Computed values

Calculations on an unsupported (101) nanosheet comprising 6 cationic layers of t-HfO2 (P42/nmc) (indexed on a 3.6 × 3.6 × 5.2 Å cell, bare) with r2SCAN+rVV10 (remark: not checked against measurements) yield a surface stress along the 7.13 Å cell edge (tensile positive) of 6.05 N/m, a tension-positive surface stress at right angles to the cell's 7.13 Å side of 5.20 N/m and a magnitude of the surface stress fxy (x along the 7.13 Å cell edge) of 0.03 N/m.